Computed values

| crystal | symmetry | theory | remark | heat of formation [eV/atom] |
|---|---|---|---|---|
| LiCs₂Cl₃ | Cmcm | PBE+D3 | doubtful: it includes the strain energy of another functional's geometry | -2.11 |